First-principles data

According to r²SCAN+rVV10, one CO2 molecule in porous carbon-doped oxide (SiCOH) with a methyl-to-silicon ratio of 2:3 (Si27C18O45H54 supercell) (remark: not checked against measurements; the glass is a bond-switching model; in some cells the gas only turns or shifts at the saddle, or the top is approximate, as no saddle converged, or a lower path may be missing, or one of the path's saddles is unconfirmed, so the barrier may be too low) has a median of ETS − E_gas for permeation over 5 cells (TS: highest point of the easiest path through the glass, gas: free-gas reference state) of -0.20 eV, an activation energy for permeation with ZPE correction (peak of the most favourable route through the glass, measured from the free gas, median across 5 cells) of -0.19 eV, a median diffusion barrier over 5 cells (highest point on the lowest-barrier path through the glass, relative to the lowest-energy site) of 0.21 eV and a ZPE-corrected Ea for diffusion (energy maximum on the lowest-barrier route through the amorphous solid, relative to the deepest site, median of 5 cells) of 0.21 eV.
According to HSE06+D3(BJ)//r²SCAN+rVV10, Ag_6 cluster supported on a MoS2 monolayer (unreacted with the surface) (remark: the same calculation in r2SCAN+rVV10 missed its lab check; the flat form isn't level) has an energy of the heaped or upright form less the flat-lying form of -0.29 eV.
At the rev-vdW-DF2 level, the band of the N-H stretch of weakly hydrogen-bonded NH bonded to two Si (one mode per cell) at the reacting site after the step N-H* + SiMe3(NMe2) → N-SiMe3* + HNMe2 on (2×1)-reconstructed Si(100) surface with each dimer capped by one NH2 and one H and all NH2 on the same side of the row (simulation cell of 1.2 nm²) (remark: the product may have lower forms) shows a bond length averaged over the stretching bonds of 1.033 Å.
At the r2SCAN meta-GGA level, hydrogen at an interstitial site near the interface of nitrided SiO2 with the polar basal faces of 4H-SiC (3.5 Å inside amorphous SiO2 from interface 1 between nitrided SiO2 and the (0001) Si face of 4H-SiC, coordinated by 1 C (q = +1) or 1 Si (q = -1)) (remark: one site in one model; shallow levels aren't counted; its depth differs with its charge) shows a lowest-formation-energy charge state with the Fermi level at the valence band edge of 4H-SiC of 1 e and a stable charge state for EF at the 4H-SiC conduction band minimum of -1 e.
At the r²SCAN+rVV10 level, initially bare monoclinic HfO2(-111), after adsorbing 6.9 HCl per nm² (1.31 nm² cell) (remark: a rebuilt layer, which a real surface needn't reach) shows a highest occupied state of the slab relative to the vacuum level of -7.99 eV and a lowest empty electronic level of the slab, measured from vacuum of -4.03 eV.
According to r2SCAN meta-GGA, amorphous Ga2O3 with one O atom replaced by N (at the oxygen site whose three bonds to gallium measured 1.83, 1.93 and 1.95 Å before defect formation) (remark: a learned potential made the glass; not checked against measurements, and a related check on crystals missed; a single hole may be bound too weakly; one site in one model) has a transition level ε(+/0) measured down from the CBM of 1.31 eV, a transition level ε(0/-) measured down from the CBM of 1.49 eV, a transition level ε(+/0) measured from the VBM of 1.20 eV and a transition level ε(0/-) measured from the VBM of 1.02 eV.
According to HSE06 ΔSCF on r²SCAN geometries, the O-As pair (O_{i}–As_{Si}) in α-quartz SiO2 [P3221, no. 154] (charge -1, atom: Si with 5 O at 1.67 to 1.87 Å, 1.7 Å from the defect) (remark: such values missed their lab check; the frozen core may make Si's shifts 10 to 20% too large) has a Si 2p core-level shift (CLS) referenced to the ideal bulk crystal of -1.56 eV.
At the PBEsol ΔSCF on r²SCAN+rVV10 geometries level, a C atom (bonded to 2 H and C, and to 2 Ru of the surface) of intact adsorbed C2H4 on clean RuAl(110) (adsorption density 1.00 nm⁻²) (remark: not checked against measurements) shows a vacuum-referenced C 1s binding-energy shift (work function of the adsorbate-free surface added) vs. gas-phase C2H4 (C bonded to 2 H and C) of -1.55 eV.
At the one-shot HSE06 on r²SCAN+rVV10 orbitals and geometries level, an isolated slab with 8 metal-atom layers built from bulk ferroelectric Pca21 Hf0.5Zr0.5O2 in the (110) orientation (c-axis polarization, alternating hafnium and zirconium planes, NH3 uptake of 3 per 37 Å² per side) (remark: not checked against measurements; some molecules are loosely bound and turn easily; sensitive to the arrangement of H; the k-mesh can miss a band edge) shows an electron affinity from the bulk CBM, averaged over both surfaces of 0.35 eV.
At the TASK on r²SCAN geometries level, N-doped 3C-SiC (F-43m, 4.5×10²⁰ cm⁻³, 0.926% of C sites substituted) (periodic neutral impurities, r2SCAN lattice of the undoped host, spin-orbit coupling neglected) (remark: not checked against measurements) shows an εF − εc for the undoped host with a jellium background at matched electron concentration of 0.325 eV.
At the PBEsol + Landauer transport level, Si in fcc Rh (at the Σ7 (321)[-111] STGB) (solute in place of Rh, solute density per area 1.23 nm⁻²) (remark: the same calculation in r2SCAN missed its lab check on pure metals' clean boundaries; may not be converged) shows an added area-specific resistance vs. the undoped boundary of -0.011 fΩ m², a specific resistance of 0.496 fΩ m², an average reflection probability R of 53.2 % and an area-normalized Landauer conductance of 1.073 ×10¹⁵ S/m².
At the LC-ωPBE-D3(BJ)/SMD//B3LYP-D4 level, the rupture of the Si–N linkage upon OH⁻ attack on Si(OH)3–NH2 (a molecular model of silicon nitride) in aqueous media (1 further explicit water, etchant at 1 mol/L, associative path) (remark: this method missed its lab check; with so few waters the separated reactants lie too high, so the etchant seems too reactive) shows a G_rel of the product complex (25 °C, reference: infinitely separated reactants) of -59.2 kJ/mol.
At the r2SCAN meta-GGA level, interstitial Mn in ZrO2 [P42/nmc] (remark: this charge state isn't settled) shows a net atomic charge of Mn from Bader analysis, defect charge state +7 of 1.97 e, a net atomic charge of Mn from Bader analysis, defect charge state +6 of 1.91 e, a net atomic charge of Mn from Bader analysis, defect charge state +4 of 1.90 e, a net atomic charge of Mn from Bader analysis, defect charge state +3 of 1.62 e, a net atomic charge of Mn from Bader analysis, defect charge state +2 of 1.41 e and a net atomic charge of Mn from Bader analysis, defect charge state +1 of 1.11 e.
According to r²SCAN+rVV10//rev-vdW-DF2, N2O* dissociation to NO* + N* at the (111) surface of copper (remark: the same calculation in rev-vdW-DF2 missed its lab check) has an activation energy from the adsorbed reactant of 1.24 eV and an energy of the activated complex relative to the reactant in the gas phase of 1.02 eV.
According to rev-vdW-DF2//r²SCAN+rVV10, initially clean anatase TiO2(101) after adsorption of 3.4 HBr/nm² (cell area 1.16 nm²) has an E_vac(modified) − E_vac(unmodified), each relative to the potential deep in the slab of 0.61 eV.
According to LAK, Sr2Au6Zn3 [R-3c] (r2SCAN structure) has a G/A (ballistic) across (0001) of 0.427 ×10¹⁵ S/m², a G/A (ballistic) across (10-10) of 0.400 ×10¹⁵ S/m², a G/A (ballistic) across (11-20) of 0.397 ×10¹⁵ S/m² and a G/A (ballistic) across (10-11) of 0.405 ×10¹⁵ S/m².
According to r2SCAN meta-GGA, an O atom (bonded to 2 In, 1 Ga and 1 Zn at 1.87 to 2.39 Å) in low-density a-InGaZnO4 (ρ = 5.24 g/cm³) (undefected host, quenched structure no. 6) (remark: such values missed their lab check; a learned potential made the glass) has a ¹⁷O quadrupole coupling C_Q (eQV_zz/h) of -3.69 MHz and an asymmetry ηQ of the quadrupole coupling tensor of 0.53.
At the r²SCAN+rVV10//rev-vdW-DF2 level, CH2N(ads) on Si-terminated TiSi2(111), C54 phase (remark: the same calculation in rev-vdW-DF2 missed its lab check) shows a ΔEf (vs. CH4(g), NH3(g), H2(g)) of 1.45 eV.
At the B2GP-PLYP-D3(BJ)//ωB97X-D3(BJ) level, the gas-phase dissociation AuCl(NH3) → Au(NH3) + Cl (remark: not checked against measurements) shows a bond cleavage energy at 0 K of 4.35 eV.
At the r²SCAN+rVV10 level, one Cu atom on free-standing monolayer h-BN with a single B vacancy (remark: this method missed its lab check) shows a binding energy at the most stable site, relative to the free atom (positive = bound) of 6.58 eV, a saddle-point energy for permeation relative to the free atom of -5.93 eV, a ΔE at the most stable site vs. bulk Cu of -2.45 eV, an energy of the penetration transition state referenced to bulk Cu of -1.79 eV, a most favorable site energy, adatom on the perfect sheet as reference of -6.00 eV and an energy at the through-sheet saddle point with respect to an adatom on the defect-free sheet of -5.35 eV.
At the HSE06 hybrid DFT level, a substitutional N atom (N_{C}) in C [Fd-3m, no. 227] (energetically preferred configuration in each charge state) shows a defect level E(+1/0) − Ev, hydrostatic strain with ΔV/V₀ = -1.5% of 3.583 eV, a defect level E(+1/0) − Ev, hydrostatic strain with ΔV/V₀ = +1.5% of 3.423 eV, a (+1/0) transition level above the valence band maximum under -2% biaxial (001) in-plane strain, for the lowest-energy orientation of 3.534 eV, a (+1/0) transition level above the valence band maximum under +2% biaxial (001) in-plane strain, for the lowest-energy orientation of 3.050 eV, an ε(+1/0) − E_VBM for the lowest-energy orientation under [110] uniaxial stress at -1% strain of 3.418 eV and an ε(+1/0) − E_VBM for the lowest-energy orientation under [110] uniaxial stress at +1% strain of 3.310 eV.
According to r²SCAN-D4//PBE0-D3(BJ), the gas-phase reaction Ti(CH3CH(CH3)O)4 → Ti(CH3CH(CH2)O)(CH3CH(CH3)O)2 + CH3CH(CH3)OH (remark: the same calculation in ωB97M-V missed its lab check on main-group barriers; the saddle lies below the separated products) has a ΔH‡_298 (single step) of 191.4 kJ/mol.
According to r2SCAN meta-GGA, silicon (space group Fd-3m) substitutionally doped with germanium to 9.2×10²⁰ atoms/cm³ (1.85 atomic percent) (periodic neutral impurities, r2SCAN lattice of the undoped host, spin-orbit coupling neglected) (remark: not checked against measurements) has a zone-folding-corrected conduction-band group velocity relative to the undoped band's, at the Fermi level that one electron per dopant would give of 1, an unfolded conduction-band spectral weight at the Fermi level expected for one electron per dopant of 100 %, a projection of the conduction band onto Ge atoms at the Fermi energy for one electron per dopant atom of 2.0 % and a host CB weight on the substitution site before doping (at EF for one electron per dopant) of 1.9 %.
At the HSE06 ΔSCF on r²SCAN geometries level, an In atom (with a share of the trapped electrons; neighbours O at 2.15, 2.15, 2.22 and 2.28 Å; nearest metal Ga at 2.67 Å; 2.69 Å from the defect) at interstitial H (charge -1; as a hydroxyl; nearest metals Ga at 2.4 Å, In at 2.4 Å, In at 2.7 Å, Ga at 2.9 Å and In at 2.9 Å) in amorphous 5:1:3 indium-gallium-zinc oxide (remark: not checked against measurements; a learned potential made the glass; the structure isn't a minimum in HSE06; metals trap two of the electrons, and in HSE06 such forms are almost never as stable as charge +1; includes a lasting rearrangement of the glass; without the cell's charged background, about 0.2 eV higher per unit of positive charge) shows an In 3d binding energy relative to the average for indium in the defect-free film of 0.03 eV.
At the PBEsol ΔSCF on r²SCAN+rVV10 geometries level, an O atom (bonded to O, and to Si of the surface) of intact adsorbed O3 on amorphous Si3N4 with 4.3 NH2 and 4.3 NH per nm² (coverage 0.86 per nm²) (remark: not checked against measurements; one small patch, and a learned potential made the glass; the surface is metastable, as it has a lower form; at best metastable, as a reacted form is lower; less sure, as electrons probably drifted into a level that the hole pulls down) shows a ΔBE(O 1s) vs. O bonded to O in O3(g) of -5.14 eV.
At the B2GP-PLYP-D3(BJ)//ωB97X-D3(BJ) level, the gas-phase dissociative ionization e⁻ + B(NH2)3 → B(NH2)2 + NH2⁺ + 2 e⁻ (remark: not checked against measurements) shows a thermodynamic threshold (T = 0 K) of 16.37 eV.
According to r2SCAN meta-GGA, Sn hopping between interstitial positions in MoSi2 [I4/mmm, no. 139] has a Sn magnetic moment in the lowest-energy configuration of 0.0 Bohr magnetons, a relaxation volume in the lowest-energy state of 28.4 Å³, a d_min(Sn-Si) in the lowest-energy configuration of 2.62 Å and a d_min(Sn-Mo) in the lowest-energy configuration of 2.66 Å.
According to HSE06 hybrid DFT, a substitutional C impurity at the Al site (C_{Al}) in AlAs (electrically neutral, paramagnetic with 1 unpaired e⁻) (remark: from a small supercell, whose images affect the defect strongly) has a direction-independent on-site spring constant k of carbon of 9.3 eV/Å².
At the DFT (PBEsol) level, wurtzite AlN with 16.7% Zn and 16.7% Ge on the cation sublattice (fully relaxed Al32Zn8Ge8N48 supercell, one special quasi-random structure) shows a static dielectric constant perpendicular to c at fixed strain of 9.29 and a clamped static relative permittivity along the c axis of 10.54.
At the CCSD(T)//ωB97X-D3(BJ) level, gaseous CH2FCN (name: fluoroacetonitrile) (remark: not checked against measurements) shows an adiabatic EA with a considerably stretched optimized anion of -0.06 eV and a VDE (pronounced bond lengthening in the anion) of 2.68 eV.
At the r2SCAN meta-GGA level, a copper atom occupying a boron lattice site in zinc-blende boron arsenide (remark: the spin is unsure) shows a no. of unpaired electrons for defect charge 0 of 0.0, a no. of unpaired electrons for defect charge -1 of 1 and a no. of unpaired electrons for defect charge -2 of 0.0.
According to r2SCAN meta-GGA, an O atom (bonded to 2 In and 1 Ga; 3.98 Å from the defect) at an O vacancy holding one H (charge +1; as H on metal; the missing O was bonded to 1 In and 2 Ga; nearest metals Ga at 2.1 Å, In at 2.3 Å, Ga at 2.7 Å, Ga at 3.3 Å and In at 3.5 Å) in a-InGaO (In:Ga = 3:1) (remark: such values missed their lab check; a learned potential made the glass; the sign means little, as η is near 1) has a ¹⁷O quadrupole coupling C_Q (eQV_zz/h) of -4.49 MHz and an asymmetry ηQ of the quadrupole coupling tensor of 0.90.